| Compound | System | Method | Remark | Quadrupole coupling C_Q of ¹⁷O [MHz] |
|---|---|---|---|---|
| low-density amorphous InGaZnO4 (5.53 g/cm³) | O atom (bonded to 2 In, 1 Ga and 1 Zn; 3.28 Å from the defect) at an O vacancy holding one H (charge -1; as H on metal; the missing O was bonded to 3 In and 1 Ga; nearest metals Ga at 2.0 Å, In at 2.2 Å, In at 2.3 Å, In at 2.7 Å and In at 3.0 Å) | HSE06 on r²SCAN geometries | such values missed their lab check; a learned potential made the glass; metals trap two of the electrons, and in HSE06 such forms are almost never as stable as charge +1 | 3.28 |